Q: What does HSE give for GaAl3O4 [C2]?
A: The d_min(Al–first shell) is 1.851 angstrom and the maximum first-shell bond length around aluminum is 1.997 angstrom.

Task: estimate the r2SCAN+rVV10 result for AlB2N3 [Cm].
Answer: d_min(Al–first shell) 1.760 angstrom and maximum first-shell bond length around aluminum 1.969 angstrom

Q: What does r²SCAN give for Al5IrTa2 [C2/m]?
A: The d_min(Al–first shell) is 2.760 angstrom and the maximum first-shell bond length around aluminum is 2.840 angstrom.

Task: estimate the r²SCAN result for Al3In2N5 [C2/m].
Answer: d_min(Al–first shell) 1.979 angstrom and maximum first-shell bond length around aluminum 2.289 angstrom

Task: estimate the r²SCAN result for Cr6Al2GaB6 [C2/m].
Answer: d_min(Al–first shell) 2.249 angstrom and maximum first-shell bond length around aluminum 2.249 angstrom

Task: estimate the r²SCAN result for kyanite (Al2SiO5) (+2% equibiaxial strain in (001), other strain components zero) (remark: doubtful: a label or description may not fit the structure that was computed).
Answer: d_min(Al–first shell) 1.818 angstrom and maximum first-shell bond length around aluminum 2.026 angstrom